DFT results

Rb2OsO4(101) surface (I-42m), film thickness 15.2 Å by MS1 (remark: doubtful: it includes the strain energy of another functional's geometry) => specific surface energy 0.12 J m⁻²
ScAuGa (P63/mmc) by PET-OMat-S (machine-learned potential) => lowest zone-center optical phonon frequency (negative if imaginary) -43.75 cm-1
HfTiZrNi4Si4 (Imm2) by vdW-DF2 => ΔE_mix vs. Immm Hf2ZrNi4Si4 and Immm Ti2ZrNi4Si4 3.982 meV/atom
BeHgS2(11-20) surface (R3m), film thickness 7.5 Å by HSE12 => electron affinity 3.66 eV
YCuSi(11-20) surface (P63/mmc), film thickness 8.2 Å by hybrid DFT (HSE06) => theoretical band gap Eg 0.00 eV
Mo10B5C (F222), pair in the far arrangement by r2SCAN+D3(BJ)-ATM (remark: doubtful: it includes the strain energy of another functional's geometry) => E_int of the pair (< 0 for attraction) -0.017 eV
Ni3In4(110) surface (C2/m), film thickness 3.9 Å by hybrid DFT (HSE06) (remark: doubtful: it includes the strain energy of another functional's geometry) => specific surface energy 1.11 J m⁻²
FeRhCo2N (P2/m), substitutional C impurity at the N site (CN), 1 out of 6 by DFT-PBEsol => density of states within about 0.4 eV of the Fermi energy 1.050 states/eV per atom, spin polarization near EF -29.34 %, net spin magnetic moment per cell 38.68 μB, maximum spin magnetic moment on a single atom 2.468 μB